Calculations on an O atom (bonded to 2 In and 2 Zn; to 3 In and 1 Zn without the defect; 1.95 Å from the defect) at an O vacancy (charge +2; the missing O was bonded to 2 In and 1 Zn; nearest metals Zn at 2.0 Å, In at 2.4 Å, In at 2.6 Å, In at 3.1 Å and Zn at 3.1 Å) in amorphous In-Ga-Zn oxide (In:Ga:Zn = 4:2:3) with r2SCAN meta-GGA (remark: such values missed their lab check; a learned potential made the glass) yield a ¹⁷O quadrupole coupling constant (C_Q) of 2.09 MHz and an electric field gradient asymmetry parameter of 0.85.